{"formula": "amorphous In-Ga-Zn oxide (In:Ga:Zn = 1:3:6)", "case": "O atom (bonded to 1 In, 1 Ga and 2 Zn; 3.21 Å from the defect) at an O vacancy (charge 0; the missing O was bonded to 2 Ga and 1 Zn; nearest metals Ga at 1.0 Å, Ga at 2.0 Å, Zn at 2.4 Å, Zn at 3.1 Å and Zn at 3.6 Å)", "xc": "HSE06 on r2SCAN geometries", "remark": "such values missed their lab check; a learned potential made the glass; the sign means little, as η is near 1", "¹⁷O C_Q [MHz]": 2.94}
{"formula": "a-In-Zn-O (cation ratio In:Zn = 1:1)", "case": "O atom (bonded to 2 In and 1 Zn; to 3 In and 1 Zn without the defect; 3.99 Å from the defect) at an O vacancy (charge +2; the missing O was bonded to 3 In and 1 Zn; nearest metals Zn at 1.8 Å, In at 2.5 Å, In at 2.7 Å, In at 2.7 Å and Zn at 3.0 Å)", "xc": "LAK on r2SCAN geometries", "remark": "such values missed their lab check; a learned potential made the glass; includes a lasting rearrangement of the glass", "¹⁷O C_Q [MHz]": 4.80}